When K2AgSbO4 (I-4, no. 82) (+2% biaxial strain in the (001) plane, other dimensions held) is calculated with HSE06, the computed minimum direct band gap is 2.593 eV, the strain energy per atom is 4.450 meV/atom and the direction-averaged in-plane stress σip (positive for tension) is 1.780 GPa.
When ordered Sn0.25Si0.25Ge0.5 (P3m1, no. 156) is calculated with r2SCAN, the E_f is 0.1 eV/atom.
When RbBeCl3 (Cmc21) is calculated with G0W0+BSE, the BSE refractive index at 589 nm is 1.657.
When Si2SeO3 (C2, no. 5) is calculated with rSCAN, the computed band gap is 4.4 eV.